Calculated properties

CuGaRhTa (F-43m, No. 216) by HSE -> theoretical band gap 0.41 eV
Cu5Mg7Y (Imm2, No. 44) by r²SCAN -> nearest neighbours (Cu–Cu) 2.57 Å, nearest neighbours (Mg–Cu) 2.63 Å, nearest neighbours (Mg–Mg) 2.81 Å, nearest neighbours (Y–Mg) 3.03 Å
Fe3Ge2Sc (P63/mmc, No. 194) by r²SCAN -> net magnetic moment 1.10 μB per atom
IrSi2 (Fm-3m, No. 225) by r²SCAN -> interband ε2 (0.5 eV) 60, interband ε2 (0.75 eV) 61, interband ε2 (1 eV) 21, interband ε2 (1.25 eV) 11, interband ε2 (1.5 eV) 7.8, interband ε2 (2 eV) 5.4